According to DFT (r2SCAN), TiSi3C4 in Cm, No. 8 has a mean Ti-site bond distance (CN = 4) of 2.016 angstrom.

According to hybrid DFT (HSE06), TiO2 in P21/c has a mean Ti-site bond distance (CN = 4) of 1.800 angstrom.